DFT results

Compound & Symmetry & Case & Functional & Result \\
\hline
tetragonal ordered GeHgS$_{0.5}$Te$_{1.5}$ & P4/mmm & at the lattice parameters of Ge$_{2}$Sn$_{2}$STe$_{3}$ & DFT-HSE06 & calculated E$_{gap}$ 0.0 eV \\
cubic InCuPtSc & F$\bar{4}$3m & - & DFT-PBEsol & average DOS within approximately ±0.2 eV of the Fermi level 0.524 states/eV per atom; average Fermi velocity 5.570 10⁵ m/s \\
orthorhombic In$_{5}$GaAs$_{3}$Sb$_{3}$ & Pmm2 & - & SevenNet-l3i5 (machine-learned potential) & Debye temperature from elastic constants 189.2 K \\
L12 PtFe$_{3}$ & - & (111) in-plane biaxial strain of +1%, no out-of-plane cell relaxation & DFT-PBEsol & calculated E$_{gap}$ 0.0 eV \\
CuBiO2 & P21/m & -2.25% biaxial strain in the (001) plane, other dimensions held & PBE0 & calculated smallest valence-to-conduction band gap at the same k-point 2.855 eV \\
cubic RbTl$_{2}$AsF$_{6}$ & Fm$\bar{3}$m & - & DFT-HSE06 & energy at which optical absorption first reaches 10 per micrometre 6.514 eV; optical reflectivity at a wavelength of 589 nm 6.325 %; n at 589 nm 1.672; k (589 nm) 0.000; n at 193 nm 2.283; k (193 nm) 0.095 \\
tetragonal PtRu$_{4}$Nb$_{3}$ & I4/mmm & - & DFT-PBEsol & elastic constant C$_{33}$ 321.4 GPa; elastic constant C$_{44}$ 122.8 GPa; Poisson's ratio (Hill) 0.347; longitudinal wave speed c$_{L}$ in a polycrystal 5.630 km s⁻¹; transverse acoustic velocity v$_{T}$ in polycrystalline form 2.723 km s⁻¹; Debye temperature from elastic constants 367.5 K \\
cubic lanthanum gallate & - & - & DFT-HSE06 & energy at which optical absorption first reaches 10 per micrometre 5.623 eV; optical reflectivity at a wavelength of 589 nm 14.01 %; n at 589 nm 2.196; k (589 nm) 0.000; n at 193 nm 2.982; k (193 nm) 0.819 \\